DFT results

PET-OMat-S (machine-learned potential) gives BaPtP6 (#12) a shear modulus (Hill average) of 25.34 GPa, a Young's modulus (Hill average) of 64.00 GPa, a Poisson's ratio (Hill average) of 0.263, a longitudinal speed of sound in a polycrystal of 4.145 km/s, a transverse speed of sound in a polycrystal of 2.351 km/s and an elastic Debye temperature of 271.8 K.

GGA-PBEsol predicts that UNiCu4 (#216) (remark: without LO-TO splitting) has a highest zone-center phonon frequency of 356 cm⁻¹.

LDA predicts that Sc3SiS2 (#71) (under biaxial strain of +1% in the (001) plane) has a density of states within about 0.2 eV of the Fermi level of 0.322 states/eV per atom.

HSE predicts that NbFeIr2 (P4/mmm) (remark: doubtful) has a formation energy of -0.56 eV per atom.

GGA-PBEsol predicts that Ga6PAs5 (C2) (+2% uniaxial strain along [100]) has a calculated smallest direct gap of 0.509 eV.

HSE gives ordered HgBe2Se1.5Te1.5 (#156) a volume of 23.5 Å³ per atom.

PBEsol+SOC gives Sr3MgFe2O9 (P-3m1) (-4.5% biaxial strain in the (0001) plane) a net magnetic moment of 0.00 μB per atom.

r²SCAN+D3(BJ)-ATM gives C16F8I2 (P21/c) (at 4 GPa) a hole mass (harmonic mean over directions) of 2.036 m_e.

GGA-PBEsol gives MnCo2 (Fd-3m) an elastic constant C44 of 94.21 GPa, a largest spin moment on one atom of 3.349 μB, a Poisson's ratio (Hill average) of 0.330, a longitudinal speed of sound in a polycrystal of 5.760 km/s, a transverse speed of sound in a polycrystal of 2.903 km/s and an elastic Debye temperature of 428.2 K.

r²SCAN gives Li2MnCl4 (I-4) a net magnetic moment of 0.71 μB per atom.

HSE gives In7As4Sb3 (#146) a volume of 31.0 Å³ per atom.

r²SCAN gives CaY3Al8 (R3m) (-2% biaxial strain in the (0001) plane) a strain normal to the (0001) plane of 1.217 %.